Within r2SCAN meta-GGA, Cr3Al2C (chromium aluminum carbide) (P4132) is found to have a calculated band gap of 0.00 eV.
CoSiO4 (I-4) was studied in HSE06 hybrid DFT, where its calculated band gap equals 2.51 eV.
Rb4KBaMg8Ga8(NO)F48·2H2O (P1) was studied in HSE06 hybrid DFT, where its calculated band gap equals 2.69 eV.
NaBaPoBr (P4/nmm) was studied in HSE06 hybrid DFT, where its calculated band gap equals 2.53 eV.